{"formula": "C12H12HoNaO12", "sg": "C222_1, #20", "xc": "r²SCAN+rVV10 shifted to the HSE06 gap", "index of refraction for a-polarized light (589 nm)": 1.73, "real part of the refractive index for E ∥ b at 589 nm": 1.83, "RI at 589 nm (along c)": 1.58}
{"formula": "V4Ni5Rh4", "sg": "I4/m", "xc": "DFT (r2SCAN)", "ε2^inter(3 eV)": 24, "ε2^inter(5 eV)": 7.8}
{"formula": "CaLaNi8C2", "sg": "P6/mmm, #191", "xc": "DFT (r2SCAN)", "calculated VBM–CBM gap [eV]": 0.00}
{"formula": "Ti2Nb2GaC3", "sg": "P63/mmc", "xc": "DFT (r2SCAN)", "dNN(Ti–C) [Å]": 2.11, "dNN(Nb–C) [Å]": 2.23, "dNN(Ti–Ga) [Å]": 2.80}